Crystal; Space group; Functional; Result
Br2ClCsPb; P4/mmm; PBE; average volume per atom 41.5 Å^3/atom
Ba2O6SnZr; P4/mmm; r2SCAN; hole conductivity effective mass (directional harmonic mean) 1.311 m_0